DFT results

wurtzite Al0.75Sc0.25N doped with Si (6.25% of cation sites), charge-compensated by cation vacancies (2.08% of cation sites), (0001)-oriented film at -3% biaxial strain, single Al32Sc12Si3N48 special quasirandom structure by r²SCAN+rVV10 (remark: not checked against measurements) → unit-cell dimension a 3.116 Å, c-axis lattice parameter 5.128 Å
an isolated pair of neutral He and Sb atoms, lowest electronic state found, relative to the separate atoms by scalar-relativistic MP2 (remark: not checked against measurements) → interatomic potential at 0.8 Å 58.19 eV, interatomic potential at 0.9 Å 37.08 eV, interatomic potential at 1 Å 23.86 eV, interatomic potential at 1.1 Å 15.62 eV, interatomic potential at 1.2 Å 10.50 eV, interatomic potential at 1.3 Å 7.311 eV
As2Cu4K (R-3m), r2SCAN lattice parameters and atomic positions by PBEsol + Boltzmann transport with a constant relaxation time (remark: the same calculation in r2SCAN missed its lab check on Hall coefficients for a constant mean free path; the mean Hall coefficient's sign depends on the scattering that is assumed; so anisotropic that a polycrystal's value can lie far from the mean; numerically unsure, as it hardly conducts in one direction) → initial slope dρ_H/dB of the ordinary Hall resistivity for B ∥ a at 295 K (negative if electron-like) -0.970 ×10⁻¹⁰ m³/C, ordinary Hall coefficient R_0 in the low-field limit (T = 295 K, H ∥ c, negative for electrons) 3.33 ×10⁻¹⁰ m³/C, ordinary R_H at 295 K (low-field limit, directional average, negative if electron-like) 0.465 ×10⁻¹⁰ m³/C
surface reaction AlF_ad → Al_ad + F_ad on the Al termination of Al3Ti(110) by rev-vdW-DF2 (remark: this method puts whole depositions too far uphill) → reaction energy E_rxn, non-interacting separate adsorbates 0.33 eV
gaseous [(AlH3)2]⁻, doublet, rearranged, anion of: aluminium trihydride dimer by ωB97X-D3(BJ) → least positive aluminum partial atomic charge (Hirshfeld) 0.01 e, most positive Al net atomic charge by Hirshfeld partitioning 0.20 e, least positive hydrogen partial atomic charge (Hirshfeld) -0.22 e, most positive H net atomic charge by Hirshfeld partitioning -0.15 e, min. Hirshfeld spin on one Al atom 0.06, highest Al Hirshfeld spin population 0.80
O-deficient monoclinic ZrO2 (P21/c) with 3.12% of O sites vacant and uncompensated, variable-cell relaxation to zero stress, Zr32O62 supercell by DFT (r2SCAN) (remark: not checked against measurements) → smallest of the three pseudocubic lattice parameters 5.150 Å, intermediate pseudocubic lattice parameter 5.225 Å, pseudocubic long-axis length 5.319 Å
first transition state encountered when HF and H3O⁺ jointly cleave the In-O bond of InF2(H2O)-OIn(OH)2(H2O) (a cluster representing In2O3) in aqueous solution, 3 further explicit waters, etchant at 1 mol/L, its parts already together, a path on which the metal first binds the new group; at this point: In-F forms by ωB97M-V/SMD//B3LYP-D4 → bond order (Wiberg) of the In–O linkage to the departing fragment 0.44, q_IAO(central In) 1.69 e, IAO atomic charge on the departing O atom -0.88 e, In-F Wiberg bond order (forming bond) 0.08
amorphous-phase Ga2O3, O atom (bonded to 4 Ga at 1.92 to 2.24 Å), defect-free quenched configuration #2 by DFT (r2SCAN) (remark: such values missed their lab check; a learned potential made the glass) → ¹⁷O QCC (C_Q) -2.69 MHz, η_Q 0.64